Calculations on the gas-phase oxidative addition Rh(Me-amd)(CO) + HI → RhH(Me-amd)I(CO) (Me-amd: N,N'-dimethylacetamidinate) with ωB97X-D3(BJ) yield an internuclear distance R(I-H) of the ruptured bond in the reaction product of 3.10 Å, a MBO(I···H) for the cleaved bond in the product of 0.02, a length of the new rhodium–iodine bond in the reaction product of 2.58 Å, a Mayer's bond order for the new rhodium-iodine bond in the reaction product of 0.91, a length of the new rhodium–hydrogen bond in the reaction product of 1.49 Å and a Mayer's bond order for the new rhodium-hydrogen bond in the reaction product of 0.94.